{"compound": "amorphous In-Ga-Zn oxide (In:Ga:Zn = 1:3:6)", "system": "O atom (neighbours Zn at 1.88 Å (which has 4 O), Zn at 1.94 Å (3 O), In at 2.11 Å (5 O), Zn at 2.41 Å (5 O); 3.21 Å from the defect) at an O vacancy (charge 0; the missing O was bonded to 1 Ga and 3 Zn; nearest metals Zn at 1.5 Å, Zn at 1.6 Å, Zn at 1.9 Å, Ga at 2.6 Å and Zn at 3.1 Å)", "method": "r2SCAN ΔSCF", "remark": "not checked against measurements; a learned potential made the glass; includes a lasting rearrangement of the glass", "O 1s XPS binding energy shift vs. the mean over O atoms in the defect-free film [eV]": -0.57}
{"compound": "reaction Ti(cyclo[CCHCHCHCH])(Cp)* → Ti(Cp)* + cyclo[CCHCHCHCH]* on Si-terminated C54-TiSi2(111)", "method": "harmonic transition-state theory on r2SCAN+rVV10//rev-vdW-DF2", "remark": "the same calculation in rev-vdW-DF2 missed its lab check on barriers", "lg(k_fwd/s⁻¹) at 200 °C": 2.3, "lg(k_fwd/s⁻¹) at 300 °C": 4.3, "lg(k_fwd/s⁻¹) at 400 °C": 5.8}
{"compound": "Tb-doped m-HfO₂ (P21/c), 12.5 cat% Tb, with 3.12% compensating O vacancies", "system": "stress-free, one quasi-random Hf28Tb4O62 cell", "method": "LDA", "⟨ε^S⟩, static relative permittivity": 17.3, "lowest principal low-frequency permittivity at constant strain, electronic plus ionic": 14.9, "intermediate principal value of the clamped static dielectric tensor": 17.7, "highest principal static k value at fixed strain": 19.3}
{"compound": "NbF₅ + Si₂Cl₆ → Nb(SiCl₃)F₄ + SiCl₃F silylation transition state in the gas phase", "system": "singlet path", "method": "ωB97X-D3(BJ)", "Nb···F separation in the bond undergoing cleavage [angstrom]": 2.21, "Mayer bond order of the breaking Nb–F bond": 0.26, "breaking Si-Si bond distance [angstrom]": 2.57, "Si-Si Mayer bond order (breaking bond)": 0.62, "bond-forming Nb···Si distance [angstrom]": 3.16, "Mayer bond order of the incipient Nb···Si bond": 0.21}